First-principles data

A (0 1 0)-oriented surface of UAg₂Tl₂Se₄ (uranium silver thallium selenide) (space group #12) (slab thickness = 4.2 Å) was studied in BEEF-vdW, where its CBM depth below vacuum equals 4.8 eV. Within WC, a neutral As vacancy (V_As) in Ti₆ZnAs₂ (titanium zinc arsenide) (space group #157) (54-atom supercell) is found to have a N(E) within ~0.4 eV of EF of 0.906 states/eV per atom. Y₃PdZn₃Ge₂ (yttrium palladium zinc germanide) (space group #189) was studied in PET-OMat-S (machine-learned potential), where its frequency of the lowest Γ-point optical mode (negative values denote imaginary frequencies) equals 94.71 cm^-1. Within PET-OMAD-S (machine-learned potential), Y₂Rh₄AlGe₃ (yttrium rhodium aluminum germanide) (space group #115) is found to have an elastic tensor component C44 of 36.53 GPa and a Poisson's ratio (Voigt–Reuss–Hill average) of 0.397.